DFT results

1. tetragonal PbTiO3 in P4mm, +1.6% biaxial strain in the (001) plane: DFT (PBEsol) elastic strain energy 3.409 meV per atom, ⟨σ_∥⟩ (tension positive) 2.917 GPa
2. Sn2HfRuO6 in C2/m, #12: vdW-DF2 formation energy from the elements -1.99 eV/atom
3. ordered Ge0.5Si0.5O2 in P-42_1m, #113, uniaxially strained by +1.5% along [001]: GW (G0W0@PBE) theoretical band gap 5.28 eV
4. Li4AgF5 in C2/m, #12, +1.5% isotropic strain within the (001) plane: DFT (PBEsol) volume per atom 9.9 Å³ per atom
5. Ta2SbVO10 in Pm: DFT-LDA volume per atom 11.5 Å³ per atom
6. AlGaB2N4 in P-42m: DFT (PBEsol) electron band mass 0.54 m₀
7. Cr2GaAs in P2_1, #4: PET-OMat-S (machine-learned potential) volume per atom 14.4 Å³ per atom
8. Na2MgCd in P63/mmc: r2SCAN+SOC density of states within about 0.2 eV of the Fermi energy 0.513 states/eV per atom
9. InGaSbAs in Cm: DFT (PBE) (remark: doubtful: it includes the strain energy of another functional's geometry) formation energy from the elements -0.17 eV/atom
10. Pb7S2Se5 in Immm: DFT (PBE) (remark: doubtful) electron band mass 0.14 m₀
11. ordered Cd0.125Zn0.875S in P3m1, #156, [0001], [1-100] shear strain component = +5.4%: DFT (PBE) static ε_r 9.6
12. Pb5SSe2Te2 in Imm2: revPBE direction-averaged hole mass m_h (harmonic mean) 0.142 m₀